[HSE06] K₇(P₆O₁₈)(NO₃)·H₂O in P1: computed minimum direct band gap = 5.84 eV, computed band gap with SOC = 5.82 eV